Simulation summary

Ga dangling bond (backed by two As and one O) with Si in place of the Ga near the interface of Al2O3 on cation-terminated In0.5Ga0.5As(001), 0.4 Å into the In0.5Ga0.5As from interface 1, its upper cation-terminated (001) face against Al2O3 | r²SCAN (remark: one site in one model; one charge is only metastable; the defect moves or rebonds away from this site; the same calculation in HSE06 missed its lab check) | thermodynamic charge-state transition energy (+2/+1) from the valence band top of In0.5Ga0.5As -0.12 eV